Cs2HgZn2SnTe6 (space group #15), (110) surface plane
functional: r2SCAN+rVV10
remark: may be polar
surface energy γ: 0.36 J/m2

ordered Sb2Se2.5S0.5 (space group #4), (120) surface plane
functional: r2SCAN+rVV10
remark: perhaps lowered by a distortion
surface energy γ: 0.43 J/m2

dicopper selenide (Cu2Se) (space group #29), (103) surface plane
functional: r2SCAN+rVV10
remark: perhaps lowered by a distortion
surface energy γ: 0.60 J/m2

Ti2FeNiSn2 (space group #115), (100) surface plane
functional: DFT-r2SCAN
surface energy γ: 1.71 J/m2

SrTi2SnO6 (space group #107), (001) surface plane
functional: DFT-r2SCAN
surface energy γ: 0.64 J/m2

Na2CaMg3Al2S8 (space group #1), (2-30) surface plane
functional: DFT-r2SCAN
remark: perhaps lowered by a distortion
surface energy γ: 0.54 J/m2

Sc3BeB3S (space group #156), (01-13) surface plane
functional: DFT-r2SCAN
surface energy γ: 1.69 J/m2

Gd5Y3O12 (space group I212121), (111) surface
functional: DFT-r2SCAN
surface energy γ: 1.03 J/m2

NaYMgTeSe2 (space group R3m), (01-15) surface
functional: DFT-r2SCAN
remark: may be polar
surface energy γ: 0.47 J/m2

Rb2ZnSiTe4 (space group I-42m), (110) surface
functional: DFT-r2SCAN
surface energy γ: 0.17 J/m2

trifluoramine (NF3) (space group #173), (11-22) surface plane
functional: r2SCAN+rVV10
surface energy γ: 0.09 J/m2

Pt2SnO6 (space group C2/m), (201) surface
functional: DFT-r2SCAN
remark: may be polar
surface energy γ: 0.48 J/m2

Ti3NbC2N2 (space group #123), (100) surface plane
functional: DFT-r2SCAN
surface energy γ: 1.52 J/m2

Ta10Ga5GeC2 (space group P1), (2-10) surface
functional: DFT-r2SCAN
surface energy γ: 1.88 J/m2

Ba2HfTe4 (space group #55), (001) surface plane
functional: r2SCAN+rVV10
surface energy γ: 0.40 J/m2

C54 niobium disilicide, (111) surface plane
functional: DFT-r2SCAN
surface energy γ: 1.84 J/m2

ordered BeSn0.5Si0.5P2 (space group #82), (101) surface plane
functional: DFT-r2SCAN
remark: may be polar
surface energy γ: 1.22 J/m2

CdIn2PbP4 (space group #82), (101) surface plane
functional: r2SCAN+rVV10
surface energy γ: 0.79 J/m2

Ag2MgSiTe4 (space group #82), (110) surface plane
functional: r2SCAN+rVV10
surface energy γ: 0.52 J/m2

Mg2ZnSe6 (space group P21/c), (010) surface
functional: r2SCAN+rVV10
surface energy γ: 0.49 J/m2

Zr4Ni4GaGe2As (space group #121), (105) surface plane, spin polarisation off
functional: DFT-r2SCAN
remark: may be polar
surface energy γ: 2.25 J/m2

Zn2CoMn9N12 (space group #156), (01-12) surface plane
functional: DFT-r2SCAN
surface energy γ: 1.26 J/m2

cubic trihafnium tetranitride (space group #220), (321) surface plane
functional: DFT-r2SCAN
surface energy γ: 2.10 J/m2

Bi2Hg3O6 (space group #167), (10-11) surface plane
functional: r2SCAN+rVV10
remark: perhaps lowered by a distortion
surface energy γ: 0.39 J/m2